Relaxed structures from a DFT study of Si on Hf's site near the interface of HfO2 on Si(001)

They can include metastable forms and reference structures, such as a clean host or a free molecule. Learned potentials proposed many of the starting structures, and made any amorphous part.

A periodic cell (H4Hf38O90Si105, charge -2), relaxed in r2SCAN:
237
Lattice="10.8885 0 0 0 10.8885 0 -0.3885 -0.5417 31.6355" pbc="T T T"
O 6.585 9.829 0.065
O 1.308 4.258 0.233
Si 0.195 10.556 0.289
Si 7.675 8.577 0.353
Si 2.413 3.068 0.59
Si 0.059 5.268 0.634
Si 2.497 8.431 0.648
Si 5.622 0.163 0.674
Si 5.952 4.986 0.756
Si 7.637 3.26 0.851
Si 1.216 1.375 1.712
Si 9.421 9.563 1.685
Si 6.754 6.911 1.846
Si 4.059 4.128 1.908
Si 1.244 6.891 1.897
Si 4.019 9.722 1.876
Si 9.428 4.171 2.029
Si 6.792 1.507 2.133
Si 8.206 0.049 3.245
Si 2.597 0.127 3.215
Si 10.797 2.7 3.227
Si 2.676 5.536 3.222
Si 10.728 8.24 3.2
Si 5.344 8.252 3.202
Si 8.12 5.629 3.32
Si 5.304 2.788 3.39
Si 1.297 4.123 4.553
Si 6.712 4.21 4.637
Si 3.994 6.9 4.61
Si 1.233 9.611 4.56
Si 6.751 9.589 4.562
Si 3.934 1.421 4.681
Si 9.485 1.393 4.665
Si 9.461 6.926 4.689
Si 5.359 0.038 5.945
Si -0.057 5.49 5.947
Si 2.598 8.239 5.938
Si 10.813 0.042 6.014
Si 2.604 2.802 6.009
Si 8.073 2.784 5.956
Si 5.34 5.542 6
Si 8.063 8.262 6
Si 6.704 1.411 7.327
Si 9.45 4.136 7.31
Si 1.277 6.852 7.34
Si 3.986 9.57 7.309
Si 1.261 1.42 7.362
Si 3.983 4.156 7.363
Si 6.712 6.89 7.354
Si 9.424 9.593 7.377
Si 2.633 0.041 8.667
Si 8.048 0.058 8.719
Si 5.342 2.762 8.695
Si 10.778 2.776 8.696
Si 2.621 5.499 8.729
Si 8.088 5.501 8.656
Si 5.321 8.216 8.696
Si 10.778 8.196 8.7
Si 6.728 4.15 10.015
Si 1.276 9.563 10.034
Si 3.957 1.389 10.051
Si 9.422 1.423 10.062
Si 1.246 4.117 10.083
Si 3.999 6.846 10.089
Si 9.427 6.822 10.072
Si 6.663 9.572 10.074
Si -0.08 0.049 11.366
Si 5.281 0.036 11.418
Si 2.603 2.732 11.425
Si 8.072 2.812 11.383
Si 5.365 5.449 11.409
Si -0.101 5.473 11.445
Si 8.004 8.147 11.386
Si 2.611 8.199 11.407
Si 9.405 9.547 12.62
Si 6.627 1.496 12.665
Si 1.247 1.376 12.821
Si 4.009 4.067 12.763
Si 9.424 4.118 12.826
Si 1.317 6.797 12.787
Si 6.686 6.774 12.835
Si 3.933 9.542 12.815
Si 8.019 0.088 13.797
Si -0.154 8.18 13.941
Si 2.712 5.425 14.12
Si 5.255 8.114 14.137
Si 2.589 0.019 14.201
Si 5.328 2.737 14.167
Si -0.076 2.774 14.18
Si 8.044 5.411 14.227
Si 6.697 9.638 15.141
Si 9.254 1.379 15.28
Si 9.525 6.81 15.409
Si 1.153 9.456 15.403
Si 4.02 1.329 15.589
Si 1.367 4.115 15.557
Si 6.641 4.067 15.653
Si 3.98 6.749 15.652
Si 8.135 8.371 16.374
Si 10.363 -0.237 16.461
Si 2.028 7.66 16.616
Si 0.391 5.915 16.693
Si 5.598 -0.004 16.758
Si 7.714 2.31 16.786
Si 2.979 2.979 16.91
Si 5.176 5.246 17.125
O 9.201 9.539 17.143
O 6.69 1.106 17.349
O 7.053 7.704 17.369
O 4.055 4.074 17.605
O 10.642 0.465 17.956
H 8.445 2.832 17.972
H 2.248 8.153 17.999
O 5.053 9.897 18.023
O -0.009 5.433 18.209
O 2.517 2.264 18.343
O 5.734 5.846 18.583
Hf 5.998 7.954 19.036
Hf 9.267 10.222 19.171
Hf 1.031 1.371 19.399
O 7.704 9.026 19.455
O 1.693 10.263 19.451
O 3.875 7.793 19.597
O 5.988 3.232 19.722
Hf 3.656 9.894 19.66
O 10.61 2.816 19.777
O 8.534 6.154 19.797
O 8.093 0.845 19.864
Hf 10.075 4.818 19.879
O 10.175 8.686 20.055
O 4.492 0.907 20.207
Hf 4.093 3.078 20.175
O 2.538 4.419 20.452
Hf 6.8 4.944 20.46
O 8.481 3.738 20.635
O 10.485 0.329 20.7
O 5.423 9.468 20.653
Hf 6.405 0.405 20.901
O 6.533 7.188 20.923
O 2.159 1.874 21.033
O 4.822 4.99 21.135
Hf 3.253 6.432 21.06
Hf 8.515 7.81 21.104
Hf 9.149 1.971 21.313
Hf 0.808 9.463 21.334
O 0.349 5.188 21.437
O 1.48 7.527 21.538
O 2.858 10.01 21.587
O 7.653 9.826 21.92
O 7.219 1.8 22.149
O 4.312 2.67 22.239
Hf 1.606 3.676 22.175
O 9.078 6.192 22.358
O 4.226 7.452 22.371
O -0.272 2.736 22.504
O 6.892 4.799 22.54
O 10.069 8.518 22.528
Hf 3.36 0.8 22.605
Hf 5.698 8.667 22.618
O 5.399 0.025 22.835
O 3.014 5.155 22.915
Hf 0.098 6.612 22.96
O 0.685 10.423 23.194
Hf 5.062 4.323 23.319
O 9.121 0.725 23.399
O 7.512 7.945 23.356
O 2.029 2.059 23.541
Hf 8.771 9.633 23.748
Hf 0.165 1.419 24.019
O 0.777 4.887 23.97
Hf 7.789 5.975 24.007
Hf 6.855 1.319 24.117
O 2.986 10.436 24.243
O 1.517 7.516 24.346
O 5.655 5.954 24.467
O 6.267 3.135 24.559
O 5.109 8.622 24.619
O 9.83 6.539 24.81
Hf 2.58 5.689 24.889
Hf 1.285 9.469 24.944
O 3.68 3.953 25.129
O 7.298 10.308 25.09
O 4.955 1.162 25.21
O 8.432 4.436 25.201
O 10.003 9.101 25.313
O 0.153 2.816 25.436
Hf 10.399 4.75 25.722
Hf 4.393 10.186 25.68
O 0.634 0.372 25.784
O 8.189 1.634 25.769
O 7.55 6.998 25.92
Hf 5.559 7.223 26.13
O 1.317 5.446 26.442
O 3.596 6.626 26.394
O 2.631 9.297 26.483
Hf 4.324 2.63 26.579
Hf 7.547 3.358 26.685
Hf 9.303 7.742 26.719
O 5.657 4.191 26.916
Hf 7.728 0.061 27.1
O 5.448 9.09 27.077
Hf 0.29 1.836 27.244
O 2.263 2.611 27.341
O 9.633 3.338 27.272
O 3.951 0.498 27.524
O 6.404 1.68 27.482
O 9.834 5.939 27.488
O 7.952 8.924 27.669
O 9.6 0.4 27.929
Hf 2.281 6.334 28.041
O 10.534 8.76 28.096
O 5.806 6.8 28.257
Hf 2.775 9.787 28.409
O 1.103 0.036 28.627
O 7.674 4.274 28.615
O 4.473 2.798 28.792
O 3.555 5.087 28.801
Si 10.51 10.195 28.818
Hf 5.693 4.858 28.876
O 6.908 -0.186 29.023
Hf 9.945 4.507 28.999
O 2.309 8.016 28.977
Hf 6.345 8.694 29.045
O 0.294 2.791 29.096
O 1.046 5.15 29.115
Hf 5.202 0.873 29.178
Hf 2.309 3.414 29.213
O 4.515 9.717 29.44
O 7.472 7.654 30.413
O 10.107 10.304 30.397
O 2.598 2.19 30.739
O 5.453 4.8 30.81
O 9.741 5.046 30.899
O 4.949 0.725 31.147
H 7.565 2.327 31.07
H 2.827 7.149 31.215
O 1.034 8.963 31.604

A periodic cell (H4Hf38O90Si105), relaxed in r2SCAN:
237
Lattice="10.8885 0 0 0 10.8885 0 -0.3885 -0.5417 31.6355" pbc="T T T"
Si 0.205 10.28 0.133
O 1.399 9.187 0.176
O 1.212 4.097 0.256
Si 7.612 8.267 0.364
Si 5.379 10.637 0.391
Si 2.406 2.994 0.512
Si 7.447 3.143 0.698
Si 5.806 4.92 0.704
Si 0.003 5.133 0.659
Si 2.479 8.076 0.685
Si 1.205 1.194 1.518
Si 9.347 9.401 1.552
Si 6.555 1.28 1.788
Si 3.974 4.023 1.908
Si 9.311 3.961 1.901
Si 6.687 6.715 1.901
Si 3.965 9.424 1.856
Si 1.181 6.663 1.976
Si 8.054 10.801 3.022
Si 2.537 -0.052 3.086
Si 10.739 2.5 3.063
Si 10.651 8.113 3.129
Si 5.239 2.59 3.248
Si 5.3 8.062 3.226
Si 2.611 5.357 3.273
Si 8.065 5.404 3.277
Si 9.37 1.232 4.487
Si 1.196 3.924 4.485
Si 1.167 9.471 4.471
Si 6.704 9.464 4.48
Si 3.868 1.248 4.562
Si 6.639 4 4.55
Si 3.926 6.742 4.612
Si 9.403 6.765 4.601
Si 5.303 -0.095 5.862
Si 10.714 -0.091 5.886
Si 2.539 2.628 5.916
Si 8.024 2.625 5.866
Si 10.772 5.342 5.874
Si 5.288 5.359 5.935
Si 2.526 8.119 5.885
Si 8.012 8.12 5.911
Si 6.647 1.28 7.248
Si 9.38 4.004 7.226
Si 3.925 9.454 7.234
Si 1.174 1.279 7.26
Si 3.909 4 7.283
Si 1.211 6.721 7.268
Si 6.652 6.751 7.261
Si 9.367 9.457 7.287
Si 2.567 -0.068 8.59
Si 7.999 -0.068 8.643
Si 5.29 2.642 8.629
Si 10.726 2.663 8.615
Si 8.03 5.383 8.584
Si 5.269 8.095 8.613
Si 10.726 8.082 8.633
Si 2.569 5.377 8.656
Si 3.897 1.284 9.982
Si 9.369 1.319 9.985
Si 1.188 4.01 10.011
Si 6.668 4.047 9.95
Si 3.943 6.742 10.011
Si 9.364 6.717 9.998
Si 1.225 9.462 9.962
Si 6.609 9.456 9.995
Si -0.12 -0.037 11.311
Si 8.029 2.722 11.326
Si 2.575 8.121 11.348
Si 7.957 8.058 11.336
Si 5.238 -0.065 11.36
Si 2.555 2.647 11.371
Si 5.316 5.369 11.355
Si 10.733 5.381 11.387
Si 6.589 1.405 12.611
Si 9.361 9.47 12.566
Si 3.943 4.011 12.707
Si 1.247 6.749 12.712
Si 1.202 1.3 12.773
Si 9.373 4.037 12.78
Si 6.632 6.706 12.788
Si 3.892 9.463 12.775
Si 7.996 0.022 13.794
Si 10.697 8.134 13.949
Si 5.282 2.684 14.12
Si 2.654 5.395 14.083
Si 5.232 8.067 14.13
Si 2.553 -0.046 14.181
Si -0.114 2.708 14.154
Si 8.006 5.356 14.194
Si 6.688 9.583 15.15
Si 9.246 1.305 15.284
Si 9.47 6.762 15.409
Si 1.124 9.412 15.424
Si 1.314 4.085 15.511
Si 3.967 1.303 15.555
Si 6.6 4.02 15.602
Si 3.929 6.712 15.626
Si 8.122 8.345 16.444
Si 1.992 7.611 16.65
Si 10.334 10.602 16.56
Si 5.558 -0.01 16.742
Si 0.339 5.863 16.718
Si 7.696 2.29 16.772
Si 2.919 2.967 16.887
Si 5.152 5.212 17.11
O 9.19 9.487 17.206
O 6.647 1.109 17.317
O 6.989 7.671 17.354
O 4.036 4.024 17.575
O 10.588 0.447 18.015
H 8.405 2.831 17.957
O 5.001 9.919 17.968
H 2.186 8.038 18.054
O -0.018 5.438 18.235
O 2.347 2.338 18.282
O 5.731 5.779 18.536
Hf 5.974 8.041 19.052
Hf 9.225 10.261 19.315
O 7.716 9.021 19.422
Hf 0.984 1.431 19.461
O 1.666 10.326 19.548
O 3.897 7.931 19.595
Hf 3.673 10.039 19.714
O 10.575 2.88 19.793
O 8.086 0.934 19.879
O 8.592 6.199 19.891
O 4.308 1.113 19.974
O 5.966 3.06 20.044
Hf 10.121 4.906 19.995
Hf 3.932 3.237 20.203
O 10.113 8.782 20.326
O 2.458 4.616 20.5
Hf 6.832 5.008 20.463
O 5.493 9.775 20.622
O 8.506 3.819 20.662
O 10.483 0.418 20.787
Hf 6.248 0.95 20.774
O 6.52 7.175 20.757
O 2.07 2.028 21.067
O 4.802 5.113 21.055
Hf 3.321 6.666 21.163
Hf 8.38 7.908 21.217
Hf 9.213 2.048 21.384
Hf 0.85 9.619 21.488
O 0.327 5.339 21.592
O 2.951 10.117 21.639
O 1.515 7.697 21.656
O 7.636 9.928 21.914
O 7.327 1.979 22.176
O 4.029 2.952 22.237
Hf 1.65 3.873 22.309
O 4.427 7.711 22.326
O 6.896 5.033 22.498
O 9.129 6.413 22.484
O 5.257 0.533 22.642
O -0.234 2.868 22.581
Hf 3.209 0.971 22.676
Hf 5.697 9.166 22.763
O 10.178 8.796 22.879
O 3.018 5.486 22.972
Hf 0.131 6.828 23.08
Hf 5.025 4.597 23.238
O 1.085 -0.183 23.259
O 7.402 8.017 23.287
O 9.221 0.801 23.432
O 2.033 2.309 23.688
Hf 8.618 9.79 23.791
Hf 0.198 1.536 24.114
Hf 6.796 1.548 24.096
O 0.847 5.091 24.115
Hf 7.819 6.064 24.075
O 6.05 3.322 24.337
O 3.335 -0.152 24.431
O 5.692 6.055 24.529
O 1.587 7.806 24.478
O 6.668 10.399 24.462
O 4.907 8.659 24.723
O 9.916 6.725 24.934
Hf 2.606 6.016 25.004
O 3.664 4.275 25.165
O 8.545 4.466 25.247
Hf 1.79 9.733 25.153
O 5.117 1.433 25.566
O 0.228 2.866 25.593
O 0.704 0.376 25.818
O 7.972 1.554 25.779
Hf 10.501 4.847 25.826
O 8.938 9.642 25.772
O 7.6 7.091 25.878
Hf 4.831 10.351 25.876
Hf 5.624 7.337 26.117
Hf 4.337 3.001 26.496
O 3.629 6.892 26.527
O 1.405 5.704 26.611
Hf 9.312 7.809 26.742
O 3.049 9.597 26.755
Hf 7.793 3.298 26.861
O 5.938 4.172 26.919
O 6.052 9.228 27.043
Hf 8.063 -0.116 27.427
Hf 0.384 1.781 27.42
O 2.478 2.653 27.406
O 9.766 3.411 27.388
O 0.081 8.84 27.426
O 9.87 5.994 27.565
O 4.522 0.447 27.939
O 9.747 0.605 27.953
O 7.091 1.731 28.058
O 6.086 6.719 28.093
Hf 2.379 6.668 28.191
O 8.309 8.738 28.177
O 1.406 0.044 28.629
O 3.67 5.269 28.675
O 4.721 2.992 28.794
O 7.827 4.332 28.787
Si 0.515 9.556 28.812
Hf 3.316 9.963 28.823
Hf 5.874 4.908 28.893
O 0.509 2.957 29.133
Hf 10.075 4.627 29.058
Hf 2.48 3.61 29.184
O 1.198 5.37 29.224
O 4.402 8.403 29.17
O 1.784 8.501 29.168
Hf 6.488 8.454 29.159
O 6.88 -0.399 29.271
Hf 5.667 1.233 29.329
O 10.436 9.774 30.134
O 7.449 7.202 30.491
O 4.41 -0.091 30.63
O 2.792 2.361 30.722
O 5.312 4.857 30.805
H 7.287 2.284 30.851
O 9.773 5.109 30.958
H 2.754 6.839 31.181
O 6.105 8.944 31.547

A periodic cell (H4Hf38O90Si105), relaxed in r2SCAN:
237
Lattice="10.8885 0 0 0 10.8885 0 -0.3885 -0.5417 31.6355" pbc="T T T"
O 1.285 9.432 0.164
O 1.192 4.136 0.291
Si 5.349 10.594 0.38
Si 7.688 8.364 0.458
Si 0.182 10.604 0.459
Si 2.43 3.094 0.568
Si 7.442 3.184 0.698
Si 5.819 4.985 0.693
Si 10.867 5.182 0.65
Si 2.321 8.261 0.679
Si 9.332 9.546 1.711
Si 6.506 1.318 1.768
Si 1.279 1.358 1.757
Si 9.293 4.023 1.917
Si 3.985 4.141 1.942
Si 6.701 6.774 1.911
Si 3.911 9.472 1.882
Si 1.109 6.766 1.965
Si 7.991 0.021 3.106
Si 2.581 0.015 3.204
Si 10.723 2.633 3.17
Si 5.279 8.114 3.23
Si 10.623 8.184 3.204
Si 5.224 2.65 3.254
Si 2.579 5.476 3.269
Si 8.056 5.46 3.306
Si 9.347 1.321 4.548
Si 1.193 4.046 4.538
Si 1.165 9.529 4.532
Si 6.66 9.528 4.518
Si 3.894 1.331 4.636
Si 6.629 4.049 4.57
Si 3.912 6.811 4.635
Si 9.376 6.824 4.65
Si 5.301 -0.032 5.926
Si 10.696 -0.028 5.923
Si 2.529 2.71 5.949
Si 8.007 2.698 5.92
Si 5.27 5.41 5.949
Si 10.758 5.426 5.931
Si 2.525 8.178 5.933
Si 7.98 8.182 5.942
Si 1.164 1.343 7.284
Si 6.648 1.335 7.3
Si 3.904 4.059 7.319
Si 9.372 4.069 7.269
Si 1.207 6.785 7.317
Si 6.632 6.8 7.284
Si 3.916 9.514 7.28
Si 9.351 9.51 7.316
Si 2.551 -0.01 8.619
Si 10.715 2.714 8.646
Si 8.015 5.44 8.614
Si 5.257 8.141 8.644
Si 7.995 -0.021 8.683
Si 5.278 2.692 8.663
Si 2.56 5.426 8.691
Si 10.712 8.139 8.666
Si 3.888 1.329 10.012
Si 9.369 1.361 10.015
Si 1.183 4.051 10.039
Si 6.663 4.091 9.975
Si 3.938 6.784 10.041
Si 9.355 6.764 10.026
Si 1.216 9.512 9.988
Si 6.604 9.494 10.024
Si -0.125 0.002 11.34
Si 8.021 2.757 11.345
Si 5.228 -0.032 11.382
Si 2.546 2.683 11.399
Si 5.31 5.404 11.379
Si 10.723 5.416 11.407
Si 7.948 8.095 11.366
Si 2.565 8.16 11.366
Si 6.586 1.433 12.626
Si 9.359 9.503 12.587
Si 3.944 4.038 12.727
Si 1.245 6.778 12.725
Si 1.199 1.328 12.798
Si 9.368 4.063 12.796
Si 6.626 6.734 12.811
Si 3.884 9.489 12.793
Si 7.991 0.052 13.811
Si 10.694 8.156 13.958
Si 5.277 2.7 14.136
Si 2.653 5.421 14.092
Si 5.221 8.088 14.146
Si 2.546 -0.027 14.199
Si -0.123 2.729 14.17
Si 7.999 5.373 14.207
Si 6.687 9.597 15.152
Si 9.246 1.322 15.306
Si 9.473 6.77 15.406
Si 1.124 9.421 15.437
Si 1.321 4.095 15.508
Si 3.971 1.304 15.567
Si 6.601 4.026 15.613
Si 3.926 6.725 15.645
Si 8.113 8.339 16.432
Si 10.325 10.597 16.563
Si 0.343 5.866 16.705
Si 1.987 7.619 16.666
Si 5.563 -0.014 16.755
Si 7.69 2.296 16.792
Si 2.916 2.963 16.887
Si 5.147 5.204 17.113
O 9.175 9.482 17.199
O 6.645 1.11 17.331
O 6.973 7.637 17.312
O 4.036 4.014 17.576
O 10.58 0.419 18.026
H 8.39 2.84 17.982
O 5.016 9.891 17.967
H 2.167 8.041 18.072
O -0.02 5.401 18.207
O 2.343 2.318 18.274
O 5.731 5.758 18.541
Hf 5.988 7.985 19.033
Hf 9.217 10.228 19.315
O 7.719 8.967 19.392
Hf 0.996 1.391 19.455
O 1.687 10.292 19.528
O 3.93 7.898 19.577
Hf 3.694 10.002 19.71
O 10.563 2.824 19.771
O 8.562 6.135 19.823
O 8.072 0.896 19.893
O 4.326 1.071 19.931
Hf 10.098 4.846 19.943
O 5.982 3.013 20.034
Hf 3.943 3.181 20.192
O 10.118 8.736 20.288
O 2.492 4.567 20.463
Hf 6.84 4.956 20.47
O 5.508 9.75 20.637
O 8.502 3.765 20.664
O 10.49 0.368 20.782
Hf 6.237 0.933 20.783
O 6.522 7.13 20.763
O 2.087 1.981 21.053
O 4.827 5.062 21.056
Hf 3.355 6.627 21.135
Hf 8.391 7.852 21.181
Hf 9.21 2.002 21.38
O 0.34 5.262 21.504
O 1.519 7.627 21.498
Hf 0.863 9.563 21.453
O 2.949 10.074 21.634
O 7.695 9.85 21.876
O 7.32 1.944 22.212
O 4.062 2.878 22.221
Hf 1.662 3.808 22.259
O 4.427 7.684 22.343
O 9.128 6.338 22.398
O -0.224 2.813 22.55
O 6.908 4.915 22.523
O 5.268 0.475 22.658
Hf 3.223 0.874 22.735
O 10.211 8.719 22.84
Hf 5.73 9.12 22.755
O 3.041 5.419 22.901
Hf 0.165 6.75 22.955
Hf 5.018 4.526 23.229
O 1.06 -0.26 23.26
O 7.431 7.957 23.273
O 9.222 0.763 23.418
O 2.045 2.256 23.663
Hf 8.652 9.734 23.743
O 0.85 5.035 24.007
Hf 7.851 6.011 24.05
Hf 0.216 1.472 24.072
Hf 6.842 1.466 24.131
O 1.711 7.708 24.182
O 5.904 3.183 24.436
O 6.754 10.353 24.386
O 3.324 -0.207 24.482
O 5.759 5.993 24.536
O 9.909 6.626 24.812
O 5.005 8.632 24.776
Hf 2.604 5.999 24.901
O 3.672 4.253 25.042
O 8.518 4.386 25.25
Hf 1.607 9.547 25.17
O 0.251 2.885 25.493
O 5.223 1.293 25.713
Hf 10.52 4.818 25.736
O 0.694 0.407 25.822
O 8.069 1.477 25.825
O 8.929 9.641 25.76
O 7.689 7.057 25.888
Hf 4.703 10.28 25.959
Hf 5.72 7.299 26.1
Hf 4.432 3.025 26.342
O 3.69 6.844 26.403
O 0.469 8.475 26.401
O 1.431 5.585 26.485
Hf 9.543 7.792 26.6
O 2.922 9.553 26.767
Hf 7.826 3.263 26.907
O 5.972 4.184 26.902
O 6.236 9.27 27.054
Hf 8.027 -0.167 27.327
Hf 0.53 1.899 27.288
O 2.521 2.659 27.287
O 9.808 3.36 27.381
O 9.952 5.977 27.504
O 4.407 0.214 28.001
O 7.088 1.637 28.049
O 9.913 0.324 28.085
Hf 2.472 6.602 28.069
O 6.028 6.81 28.225
O 8.624 8.723 28.202
O 3.732 5.131 28.449
O 7.822 4.335 28.746
O 1.414 0.569 28.802
O 4.757 2.884 28.796
Hf 2.872 9.888 28.775
Hf 5.862 4.876 28.877
Hf 10.205 4.659 29.023
O 0.903 9.105 28.994
Si 0.097 -0.395 29.139
O 0.574 3.016 29.072
Hf 2.557 3.556 29.139
O 3.41 8.055 29.078
Hf 6.927 8.411 29.13
O 1.312 5.368 29.222
O 6.951 -0.472 29.272
Hf 5.571 1.066 29.279
O 4.357 -0.245 30.59
O 10.29 -0.242 30.609
O 7.739 7.328 30.612
O 2.818 2.429 30.781
O 5.281 4.901 30.778
H 7.309 2.328 30.865
O 9.801 5.108 30.902
H 2.553 7.039 31.157
O 6.09 8.899 31.552

A periodic cell (H4Hf38O90Si105), relaxed in r2SCAN:
237
Lattice="10.8885 0 0 0 10.8885 0 -0.3885 -0.5417 31.6355" pbc="T T T"
O 1.316 9.336 0.13
O 1.158 4.125 0.256
Si 7.566 8.358 0.301
Si 0.185 10.5 0.312
Si 5.258 10.672 0.429
Si 2.39 3.07 0.519
Si 10.85 5.181 0.645
Si 7.407 3.178 0.693
Si 5.775 4.969 0.701
Si 2.361 8.202 0.671
Si 9.29 9.492 1.566
Si 1.222 1.309 1.654
Si 6.489 1.326 1.787
Si 9.269 4.013 1.895
Si 3.941 4.103 1.921
Si 6.676 6.779 1.861
Si 3.866 9.479 1.903
Si 1.115 6.736 1.959
Si 7.988 -0.03 3.041
Si 10.701 2.596 3.115
Si 10.583 8.169 3.133
Si 2.507 0.013 3.178
Si 5.266 8.11 3.208
Si 5.19 2.645 3.255
Si 2.563 5.441 3.267
Si 8.026 5.46 3.269
Si 9.326 1.289 4.5
Si 1.165 4.008 4.51
Si 6.603 4.051 4.549
Si 1.11 9.514 4.497
Si 6.653 9.512 4.49
Si 3.853 1.31 4.612
Si 3.896 6.798 4.612
Si 9.36 6.812 4.611
Si 5.279 -0.047 5.893
Si 10.666 -0.042 5.903
Si 2.505 2.692 5.936
Si 7.986 2.678 5.877
Si 5.252 5.405 5.937
Si 10.736 5.406 5.897
Si 2.493 8.167 5.895
Si 7.97 8.167 5.918
Si 9.351 4.049 7.238
Si 3.893 9.498 7.249
Si 1.142 1.325 7.268
Si 6.626 1.324 7.269
Si 3.883 4.049 7.3
Si 1.186 6.769 7.286
Si 6.619 6.791 7.268
Si 9.33 9.498 7.3
Si 2.537 -0.025 8.6
Si 5.264 2.682 8.642
Si 10.697 2.703 8.626
Si 8.001 5.425 8.593
Si 5.239 8.133 8.623
Si 10.698 8.127 8.645
Si 7.974 -0.028 8.662
Si 2.542 5.418 8.671
Si 3.875 1.318 9.994
Si 9.352 1.351 9.998
Si 1.167 4.042 10.021
Si 6.649 4.08 9.961
Si 3.924 6.775 10.024
Si 9.343 6.751 10.008
Si 1.203 9.499 9.973
Si 6.586 9.487 10.006
Si -0.137 -0.007 11.325
Si 8.01 2.751 11.335
Si 7.936 8.088 11.347
Si 5.217 -0.037 11.371
Si 2.535 2.676 11.382
Si 5.298 5.398 11.365
Si 10.713 5.409 11.395
Si 2.555 8.152 11.356
Si 6.578 1.426 12.619
Si 9.349 9.493 12.576
Si 3.933 4.031 12.716
Si 1.236 6.77 12.717
Si 1.19 1.322 12.785
Si 9.36 4.058 12.787
Si 6.619 6.728 12.798
Si 3.877 9.484 12.785
Si 7.987 0.045 13.804
Si 10.687 8.15 13.953
Si 5.271 2.697 14.128
Si 2.647 5.416 14.088
Si 5.219 8.085 14.139
Si 2.54 -0.029 14.191
Si -0.126 2.726 14.164
Si 7.995 5.373 14.2
Si 6.686 9.593 15.151
Si 9.245 1.317 15.301
Si 9.47 6.767 15.41
Si 1.118 9.419 15.431
Si 1.317 4.092 15.512
Si 3.968 1.303 15.563
Si 6.597 4.026 15.605
Si 3.925 6.722 15.638
Si 8.119 8.345 16.437
Si 10.328 10.6 16.569
Si 0.343 5.865 16.716
Si 1.988 7.619 16.661
Si 5.563 -0.013 16.753
Si 7.69 2.297 16.784
Si 2.921 2.964 16.89
Si 5.154 5.208 17.114
O 9.181 9.486 17.207
O 6.644 1.114 17.326
O 6.983 7.654 17.331
O 4.043 4.016 17.576
O 10.594 0.421 18.032
H 8.391 2.841 17.973
O 5.02 9.899 17.969
H 2.178 8.047 18.065
O -0.007 5.411 18.225
O 2.355 2.322 18.281
O 5.743 5.76 18.541
Hf 6.001 7.997 19.052
Hf 9.236 10.231 19.331
O 7.74 8.973 19.419
Hf 1.01 1.397 19.467
O 1.699 10.298 19.544
O 3.942 7.903 19.587
Hf 3.71 10.008 19.719
O 10.583 2.836 19.783
O 8.091 0.895 19.909
O 4.338 1.08 19.948
O 8.591 6.142 19.854
Hf 10.131 4.858 19.974
O 6 3.016 20.055
Hf 3.956 3.192 20.196
O 10.129 8.747 20.33
O 2.504 4.577 20.48
Hf 6.862 4.963 20.48
O 5.533 9.754 20.634
O 8.528 3.771 20.672
O 10.506 0.378 20.797
Hf 6.254 0.947 20.8
O 6.542 7.131 20.771
O 2.096 1.988 21.067
O 4.844 5.067 21.06
Hf 3.362 6.63 21.149
Hf 8.403 7.857 21.207
Hf 9.232 2.012 21.395
O 1.53 7.638 21.512
Hf 0.885 9.574 21.471
O 0.363 5.265 21.554
O 2.98 10.072 21.641
O 7.706 9.856 21.927
O 7.356 1.941 22.235
O 4.061 2.894 22.224
Hf 1.694 3.815 22.291
O 4.451 7.683 22.34
O 9.162 6.361 22.426
O 6.937 4.927 22.529
O -0.206 2.818 22.572
O 5.287 0.489 22.651
Hf 3.242 0.888 22.73
Hf 5.739 9.125 22.767
O 3.065 5.43 22.927
O 10.246 8.747 22.907
Hf 0.199 6.762 23.001
Hf 5.041 4.533 23.227
O 1.118 -0.225 23.253
O 7.442 7.954 23.295
O 9.234 0.749 23.491
O 2.075 2.268 23.692
Hf 8.655 9.721 23.795
Hf 0.238 1.49 24.107
O 0.891 5.046 24.07
Hf 7.893 6.018 24.073
Hf 6.874 1.468 24.166
O 1.777 7.713 24.182
O 5.897 3.166 24.417
O 6.713 10.354 24.427
O 3.394 -0.203 24.473
O 5.796 5.959 24.544
O 9.943 6.631 24.842
O 5.03 8.585 24.771
Hf 2.634 6.014 24.956
O 3.693 4.271 25.079
Hf 1.673 9.577 25.133
O 8.55 4.396 25.276
O 0.259 2.884 25.542
O 5.272 1.284 25.738
O 0.739 0.405 25.806
Hf 10.546 4.836 25.786
O 8.795 9.626 25.838
O 8.061 1.498 25.881
O 7.725 7.073 25.915
Hf 4.785 10.248 25.926
Hf 5.736 7.234 26.111
Hf 4.446 2.999 26.344
O 0.459 8.527 26.293
O 3.675 6.893 26.472
O 1.454 5.665 26.572
Hf 9.572 7.838 26.651
O 2.985 9.551 26.758
Hf 7.862 3.28 26.939
O 5.985 4.151 26.918
O 6.117 9.106 27.155
O 2.572 2.641 27.339
Hf 0.514 1.867 27.351
O 9.835 3.416 27.41
Hf 8.144 -0.12 27.462
O 9.95 6.014 27.542
O 4.475 0.248 27.999
O 9.911 0.549 28.053
Hf 2.415 6.749 28.135
O 7.175 1.663 28.156
O 6.019 6.72 28.158
O 9.49 9.093 28.307
O 1.279 0.251 28.623
O 3.709 5.259 28.555
Hf 2.926 9.976 28.741
O 4.783 2.905 28.819
O 7.836 4.336 28.783
Hf 5.875 4.851 28.903
O 1.207 8.754 28.89
Si -0.06 10.014 28.868
Hf 10.219 4.691 29.047
O 0.624 3.038 29.08
Hf 2.586 3.626 29.134
O 3.914 8.225 29.118
O 1.295 5.441 29.238
Hf 5.991 8.451 29.209
O 6.929 10.302 29.209
Hf 5.641 1.1 29.297
O 10.36 -0.516 30.42
O 7.323 7.376 30.381
O 4.359 -0.174 30.593
O 2.796 2.425 30.741
O 5.242 4.888 30.791
H 7.253 2.3 30.855
O 9.775 5.162 30.919
H 2.643 6.993 31.158
O 5.918 8.923 31.564
